DFT results

DFT (r2SCAN) run on orthorhombic Ti3Cu3Ga2 (Pmmm, No. 47) finished: occupation n_3d per Ti atom = 3.0, occupied Ti 3d band centre relative to EF = -1.74 eV, occupation n_3d per Cu atom = 9.7, occupied Cu 3d band centre relative to EF = -3.28 eV, occupation n_4s per Ga atom = 1.3, occupied Ga 4s band centre relative to EF = -6.87 eV